Simulation summary

[r2SCAN meta-GGA] amorphous indium zinc oxide with an atomic In:Zn ratio of 1:3, Zn atom (bonded to 5 O; to 4 O without the defect; 3.98 Å from the defect) at an O vacancy (charge +2; the missing O was bonded to 1 In and 3 Zn; nearest metals In at 2.1 Å, Zn at 2.3 Å, Zn at 2.7 Å, Zn at 3.1 Å and Zn at 3.2 Å) (remark: not checked against measurements; a learned potential made the glass; without the cell's charged background, about 0.2 eV higher per unit of positive charge; with the core hole its sign may differ): Zn 1s binding energy shift in the initial-state approximation, relative to the Zn mean in the pristine film = 0.26 eV, initial-state ΔBE(Zn 1s) vs. the same atom without the defect = 0.52 eV
[r2SCAN meta-GGA] amorphous InGaZnO_x (In/Ga/Zn molar ratio 1/3/6), Zn atom (bonded to 4 O; 3.74 Å from the defect) at an O vacancy (charge 0; the missing O was bonded to 1 In, 2 Ga and 1 Zn; nearest metals Ga at 1.7 Å, Ga at 1.7 Å, Zn at 1.8 Å, In at 2.7 Å and Ga at 3.2 Å) (remark: not checked against measurements; a learned potential made the glass; with the core hole its sign may differ): Zn 1s binding energy shift in the initial-state approximation, relative to the Zn mean in the pristine film = -0.01 eV, initial-state ΔBE(Zn 1s) vs. the same atom without the defect = 0.01 eV
[r2SCAN meta-GGA] amorphous InGaZnO_x (In/Ga/Zn molar ratio 1/1/4), Zn atom (bonded to 4 O; 3.75 Å from the defect) at interstitial H (charge +1; as a hydroxyl; nearest metals Ga at 2.4 Å, Zn at 2.6 Å, In at 2.6 Å, Ga at 3.1 Å and Ga at 3.5 Å) (remark: not checked against measurements; a learned potential made the glass; without the cell's charged background, about 0.2 eV higher per unit of positive charge; with the core hole its sign may differ): Zn 1s binding energy shift in the initial-state approximation, relative to the Zn mean in the pristine film = -0.37 eV, initial-state ΔBE(Zn 1s) vs. the same atom without the defect = 0.05 eV
[r2SCAN meta-GGA] amorphous InGaZnO_x (In/Ga/Zn molar ratio 1/1/2), Zn atom (bonded to 4 O; 3.43 Å from the defect) at an O vacancy holding one H (charge -1; as H on metal; the missing O was bonded to 2 Ga and 1 Zn; nearest metals In at 1.8 Å, Zn at 2.1 Å, Ga at 2.7 Å, In at 3.0 Å and Ga at 3.1 Å) (remark: not checked against measurements; a learned potential made the glass; it may ionize in a larger cell; metals trap two of the electrons, and in HSE06 such forms are almost never as stable as charge +1; without the cell's charged background, about 0.2 eV higher per unit of positive charge; with the core hole its sign may differ): Zn 1s binding energy shift in the initial-state approximation, relative to the Zn mean in the pristine film = -0.41 eV, initial-state ΔBE(Zn 1s) vs. the same atom without the defect = 0.11 eV
[r2SCAN meta-GGA] InGaZnO4 (amorphous, low density, 5.53 g/cm³), Zn atom (bonded to 4 O; 3.42 Å from the defect) at interstitial H (charge +1; as a hydroxyl; nearest metals Zn at 2.6 Å, In at 2.7 Å, In at 2.8 Å, Ga at 3.2 Å and Ga at 3.2 Å) (remark: not checked against measurements; a learned potential made the glass; includes a lasting rearrangement of the glass; without the cell's charged background, about 0.2 eV higher per unit of positive charge; with the core hole its sign may differ): Zn 1s binding energy shift in the initial-state approximation, relative to the Zn mean in the pristine film = 0.68 eV, initial-state ΔBE(Zn 1s) vs. the same atom without the defect = 0.45 eV
[r2SCAN meta-GGA] amorphous InGaZnO_x (In/Ga/Zn molar ratio 1/2/1), Zn atom (bonded to 4 O; 3.41 Å from the defect) at interstitial H (charge -1; as H on metal; nearest metals Zn at 1.5 Å, Ga at 2.1 Å, In at 3.3 Å, Zn at 3.4 Å and Ga at 3.5 Å) (remark: not checked against measurements; a learned potential made the glass; usually not the lowest form at this charge; includes a lasting rearrangement of the glass; without the cell's charged background, about 0.2 eV higher per unit of positive charge; with the core hole its sign may differ): Zn 1s binding energy shift in the initial-state approximation, relative to the Zn mean in the pristine film = 0.36 eV, initial-state ΔBE(Zn 1s) vs. the same atom without the defect = 0.25 eV
[r2SCAN meta-GGA] amorphous gallium zinc oxide with an atomic Ga:Zn ratio of 1:1, Zn atom (bonded to 4 O; to 5 O without the defect; 3.64 Å from the defect) at an O vacancy (charge +2; the missing O was bonded to 1 Ga and 3 Zn; nearest metals Zn at 2.0 Å, Zn at 2.3 Å, Zn at 2.5 Å, Ga at 3.2 Å and Ga at 3.2 Å) (remark: not checked against measurements; a learned potential made the glass; includes a lasting rearrangement of the glass; without the cell's charged background, about 0.2 eV higher per unit of positive charge; with the core hole its sign may differ): Zn 1s binding energy shift in the initial-state approximation, relative to the Zn mean in the pristine film = 0.91 eV, initial-state ΔBE(Zn 1s) vs. the same atom without the defect = 0.69 eV
[r2SCAN meta-GGA] amorphous InGaZnO_x (In/Ga/Zn molar ratio 2/1/1), Zn atom (bonded to 4 O; 3.69 Å from the defect) at an O vacancy holding one H (charge -1; as H on metal; the missing O was bonded to 1 In, 1 Ga and 2 Zn; nearest metals In at 1.8 Å, Zn at 2.0 Å, Zn at 2.3 Å, Ga at 2.7 Å and Ga at 3.5 Å) (remark: not checked against measurements; a learned potential made the glass; it may ionize in a larger cell; metals trap two of the electrons, and in HSE06 such forms are almost never as stable as charge +1; without the cell's charged background, about 0.2 eV higher per unit of positive charge; with the core hole its sign may differ): Zn 1s binding energy shift in the initial-state approximation, relative to the Zn mean in the pristine film = -0.41 eV, initial-state ΔBE(Zn 1s) vs. the same atom without the defect = 0.06 eV
[r2SCAN meta-GGA] amorphous Ga-Zn oxide (Ga:Zn = 1:2), Zn atom (bonded to 4 O; 3.70 Å from the defect) at an O vacancy (charge +2; the missing O was bonded to 4 Zn; nearest metals Zn at 2.1 Å, Zn at 2.4 Å, Zn at 2.5 Å, Zn at 2.9 Å and Ga at 3.0 Å) (remark: not checked against measurements; a learned potential made the glass; includes a lasting rearrangement of the glass; without the cell's charged background, about 0.2 eV higher per unit of positive charge; with the core hole its sign may differ): Zn 1s binding energy shift in the initial-state approximation, relative to the Zn mean in the pristine film = -0.16 eV, initial-state ΔBE(Zn 1s) vs. the same atom without the defect = 0.15 eV
[r2SCAN meta-GGA] amorphous InGaZnO_x (In/Ga/Zn molar ratio 10/1/1), Zn atom (neighbours O at 1.89, 1.96, 1.97 and 1.98 Å; nearest metal In at 2.91 Å), quenched sample no. 3, free of defects (remark: not checked against measurements; a learned potential made the glass): Zn 1s binding energy shift in the initial-state approximation, relative to the Zn mean in the pristine film = -0.01 eV
[r2SCAN meta-GGA] amorphous InGaZnO_x (In/Ga/Zn molar ratio 2/2/1), Zn atom (neighbours O at 2.02, 2.15, 2.18, 2.19 and 2.29 Å; H at 1.76 Å; nearest metal Ga at 3.05 Å; 1.76 Å from the defect) at interstitial H (charge -1; as H on metal; nearest metals Zn at 1.8 Å, In at 1.8 Å, Ga at 2.5 Å, Ga at 3.1 Å and In at 3.2 Å) (remark: not checked against measurements; a learned potential made the glass; usually not the lowest form at this charge; without the cell's charged background, about 0.2 eV higher per unit of positive charge; with the core hole its sign may differ): Zn 1s binding energy shift in the initial-state approximation, relative to the Zn mean in the pristine film = -0.04 eV, initial-state ΔBE(Zn 1s) vs. the same atom without the defect = -0.16 eV
[r2SCAN meta-GGA] amorphous InGaZnO_x (In/Ga/Zn molar ratio 5/1/3), Zn atom (bonded to 4 O; 3.38 Å from the defect) at interstitial H (charge +1; as a hydroxyl; nearest metals Ga at 2.4 Å, Zn at 2.5 Å, Zn at 2.6 Å, Zn at 3.1 Å and Ga at 3.2 Å) (remark: not checked against measurements; a learned potential made the glass; includes a lasting rearrangement of the glass; without the cell's charged background, about 0.2 eV higher per unit of positive charge; with the core hole its sign may differ): Zn 1s binding energy shift in the initial-state approximation, relative to the Zn mean in the pristine film = 0.19 eV, initial-state ΔBE(Zn 1s) vs. the same atom without the defect = -0.05 eV
[r2SCAN meta-GGA] amorphous InGaZnO_x (In/Ga/Zn molar ratio 1/3/2), Zn atom (bonded to 4 O; 3.36 Å from the defect) at interstitial H (charge -1; as H on metal; nearest metals Zn at 1.7 Å, Zn at 2.1 Å, Ga at 2.5 Å, In at 3.2 Å and Zn at 3.4 Å) (remark: not checked against measurements; a learned potential made the glass; usually not the lowest form at this charge; without the cell's charged background, about 0.2 eV higher per unit of positive charge; with the core hole its sign may differ): Zn 1s binding energy shift in the initial-state approximation, relative to the Zn mean in the pristine film = 0.27 eV, initial-state ΔBE(Zn 1s) vs. the same atom without the defect = -0.10 eV
[r2SCAN meta-GGA] amorphous In-Ga-Zn oxide (In:Ga:Zn = 4:2:3), Zn atom (bonded to 3 O; to 4 O without the defect; 1.63 Å from the defect) at an O vacancy (charge 0; the missing O was bonded to 1 In, 1 Ga and 1 Zn; nearest metals Ga at 1.5 Å, Zn at 1.6 Å, In at 2.1 Å, In at 3.2 Å and In at 3.4 Å) (remark: not checked against measurements; a learned potential made the glass; with the core hole its sign may differ): Zn 1s binding energy shift in the initial-state approximation, relative to the Zn mean in the pristine film = 0.90 eV, initial-state ΔBE(Zn 1s) vs. the same atom without the defect = 0.94 eV
[r2SCAN meta-GGA] amorphous In-Zn oxide (In:Zn = 1:1), Zn atom (neighbours O at 1.93, 1.95 and 2.06 Å; H at 1.71 Å; nearest metal Zn at 2.97 Å; 1.71 Å from the defect) at an O vacancy holding one H (charge -1; as H on metal; the missing O was bonded to 1 In and 3 Zn; nearest metals Zn at 1.8 Å, Zn at 2.1 Å, In at 2.2 Å, Zn at 2.4 Å and Zn at 3.3 Å) (remark: not checked against measurements; a learned potential made the glass; it may ionize in a larger cell; metals trap two of the electrons, and in HSE06 such forms are almost never as stable as charge +1; without the cell's charged background, about 0.2 eV higher per unit of positive charge; with the core hole its sign may differ): Zn 1s binding energy shift in the initial-state approximation, relative to the Zn mean in the pristine film = 0.58 eV, initial-state ΔBE(Zn 1s) vs. the same atom without the defect = 0.75 eV
[r2SCAN meta-GGA] amorphous gallium zinc oxide with an atomic Ga:Zn ratio of 1:5, Zn atom (bonded to 3 O; to 4 O without the defect; 2.75 Å from the defect) at an O vacancy (charge +2; the missing O was bonded to 4 Zn; nearest metals Zn at 2.3 Å, Zn at 2.7 Å, Zn at 2.8 Å, Zn at 3.4 Å and Zn at 3.7 Å) (remark: not checked against measurements; a learned potential made the glass; without the cell's charged background, about 0.2 eV higher per unit of positive charge; with the core hole its sign may differ): Zn 1s binding energy shift in the initial-state approximation, relative to the Zn mean in the pristine film = 0.85 eV, initial-state ΔBE(Zn 1s) vs. the same atom without the defect = 0.62 eV
[r2SCAN meta-GGA] amorphous indium zinc oxide with an atomic In:Zn ratio of 1:5, Zn atom (bonded to 4 O; 2.71 Å from the defect) at interstitial H (charge -1; as a hydroxyl; nearest metals Zn at 2.4 Å, Zn at 2.5 Å, In at 2.6 Å, Zn at 2.7 Å and In at 2.9 Å) (remark: not checked against measurements; a learned potential made the glass; it may ionize in a larger cell; metals trap two of the electrons, and in HSE06 such forms are almost never as stable as charge +1; without the cell's charged background, about 0.2 eV higher per unit of positive charge; with the core hole its sign may differ): Zn 1s binding energy shift in the initial-state approximation, relative to the Zn mean in the pristine film = -0.19 eV, initial-state ΔBE(Zn 1s) vs. the same atom without the defect = -0.01 eV
[r2SCAN meta-GGA] amorphous InGaZnO_x (In/Ga/Zn molar ratio 4/1/1), Zn atom (bonded to 4 O; 2.44 Å from the defect) at an O vacancy (charge +2; the missing O was bonded to 1 In, 1 Ga and 2 Zn; nearest metals In at 2.3 Å, Zn at 2.4 Å, Zn at 2.5 Å, Ga at 3.1 Å and Zn at 3.2 Å) (remark: not checked against measurements; a learned potential made the glass; includes a lasting rearrangement of the glass; without the cell's charged background, about 0.2 eV higher per unit of positive charge; with the core hole its sign may differ): Zn 1s binding energy shift in the initial-state approximation, relative to the Zn mean in the pristine film = 0.46 eV, initial-state ΔBE(Zn 1s) vs. the same atom without the defect = 0.04 eV
[r2SCAN meta-GGA] amorphous indium zinc oxide with an atomic In:Zn ratio of 1:2, Zn atom (neighbours O at 1.91, 1.92 and 1.96 Å; H at 1.78 Å; nearest metal In at 2.97 Å; 1.78 Å from the defect) at an O vacancy holding two H (charge 0; as two H on metals; the missing O was bonded to 2 In and 2 Zn; nearest metals Zn at 1.9 Å, In at 2.1 Å, In at 2.2 Å, Zn at 3.0 Å and Zn at 3.3 Å) (remark: not checked against measurements; a learned potential made the glass; with the core hole its sign may differ): Zn 1s binding energy shift in the initial-state approximation, relative to the Zn mean in the pristine film = 0.55 eV, initial-state ΔBE(Zn 1s) vs. the same atom without the defect = 0.59 eV
[r2SCAN meta-GGA] amorphous In-Ga-Zn oxide (In:Ga:Zn = 3:1:2), Zn atom (bonded to 4 O; 2.29 Å from the defect) at an O vacancy holding one H (charge -1; as H on metal; the missing O was bonded to 3 In and 1 Zn; nearest metals In at 1.7 Å, In at 2.1 Å, In at 2.5 Å, In at 2.7 Å and Zn at 3.7 Å) (remark: not checked against measurements; a learned potential made the glass; it may ionize in a larger cell; metals trap two of the electrons, and in HSE06 such forms are almost never as stable as charge +1; without the cell's charged background, about 0.2 eV higher per unit of positive charge; with the core hole its sign may differ): Zn 1s binding energy shift in the initial-state approximation, relative to the Zn mean in the pristine film = -0.22 eV, initial-state ΔBE(Zn 1s) vs. the same atom without the defect = -0.25 eV
[r2SCAN meta-GGA] amorphous In-Ga-Zn oxide (In:Ga:Zn = 5:1:6), Zn atom (bonded to 4 O; 3.99 Å from the defect) at an O vacancy holding one H (charge +1; as H on metal; the missing O was bonded to 4 In; nearest metals In at 1.9 Å, In at 2.3 Å, In at 2.3 Å, In at 2.4 Å and In at 3.8 Å) (remark: not checked against measurements; a learned potential made the glass; without the cell's charged background, about 0.2 eV higher per unit of positive charge; with the core hole its sign may differ): Zn 1s binding energy shift in the initial-state approximation, relative to the Zn mean in the pristine film = 0.20 eV, initial-state ΔBE(Zn 1s) vs. the same atom without the defect = -0.03 eV
[r2SCAN meta-GGA] amorphous InGaZnO_x (In/Ga/Zn molar ratio 3/1/1), Zn atom (bonded to 5 O; 3.15 Å from the defect) at an O vacancy (charge 0; the missing O was bonded to 2 In and 2 Zn; nearest metals In at 1.8 Å, Zn at 2.0 Å, Zn at 2.1 Å, In at 2.4 Å and Zn at 3.2 Å) (remark: not checked against measurements; a learned potential made the glass; with the core hole its sign may differ): Zn 1s binding energy shift in the initial-state approximation, relative to the Zn mean in the pristine film = 0.28 eV, initial-state ΔBE(Zn 1s) vs. the same atom without the defect = 0.14 eV
[r2SCAN meta-GGA] amorphous indium zinc oxide with an atomic In:Zn ratio of 2:1, Zn atom (bonded to 4 O; 3.87 Å from the defect) at an O vacancy (charge 0; the missing O was bonded to 2 In and 2 Zn; nearest metals In at 1.7 Å, Zn at 2.2 Å, In at 2.4 Å, Zn at 2.6 Å and Zn at 3.3 Å) (remark: not checked against measurements; a learned potential made the glass; with the core hole its sign may differ): Zn 1s binding energy shift in the initial-state approximation, relative to the Zn mean in the pristine film = 0.23 eV, initial-state ΔBE(Zn 1s) vs. the same atom without the defect = -0.08 eV
[r2SCAN meta-GGA] amorphous indium zinc oxide with an atomic In:Zn ratio of 5:1, Zn atom (bonded to 5 O; 2.40 Å from the defect) at an O vacancy holding two H (charge +2; as one H on metal and a hydroxyl; the missing O was bonded to 4 In and 1 Zn; nearest metals Zn at 2.0 Å, In at 2.3 Å, In at 2.6 Å, In at 2.7 Å and In at 2.8 Å) (remark: not checked against measurements; a learned potential made the glass; without the cell's charged background, about 0.2 eV higher per unit of positive charge; with the core hole its sign may differ): Zn 1s binding energy shift in the initial-state approximation, relative to the Zn mean in the pristine film = -0.15 eV, initial-state ΔBE(Zn 1s) vs. the same atom without the defect = -0.04 eV